DFT-r2SCAN gives Mo$_{2}$Hf$_{4}$La (space group C2/m) (nonmagnetic calculation) an E$_{form}$ of -0.01 eV per atom.

DFT-r2SCAN gives Ag$_{6}$VBa (space group P2$_{1}$/m) a max. atomic moment of 1.82 μB, a J$_{s}$ of 0.00 T and an unsigned degree of spin polarisation at E$_{F}$ of 0.00 %.

DFT-r2SCAN predicts that Ru$_{2}$Ti (space group P2$_{1}$/m) has a volumetric mass density of 9.78 g/cm³, an energy above the lowest-energy combination of other phases of 35 meV/atom, a cohesive energy of 6.28 eV per atom and a total density of states (TDOS) at E$_{F}$ of 0.45 per eV per atom.

DFT-r2SCAN predicts that Tc3Mn4Os (space group Pm) has an E$_{form}$ of -0.02 eV per atom.

HSE06, with r²SCAN's spin-orbit correction predicts that InZn$_{2}$LiTe$_{4}$ (space group I$\bar{4}$) (light: lamp, lifetime: 1, gap: HSE06, bands: semilocal) has a theoretical absorber band gap in the cell of 1.58 eV.

the RPA on the volume (on r²SCAN's orbitals) predicts that InLa$_{3}$O$_{6}$ (space group R$\bar{3}$) has a V$_{RPA}$ of 16.86 Å^3/atom.

a photovoltaic cell's simulation (drift-diffusion, with HSE06's gap and AMSET on r²SCAN's bands) gives ordered AgInTe$_{1.5}$S$_{0.5}$ (space group C2) a PCE under solar illumination of 11.8 %, a fill factor under solar illumination of 67 %, a J$_{sc}$/P$_{in}$ under sunlight of 444 mA/W and an open-circuit photovoltage under sunlight of 0.40 V.

DFT-r2SCAN gives Sn$_{2}$Sr (space group P$\bar{3}$m1) a bulk modulus K of 39 GPa.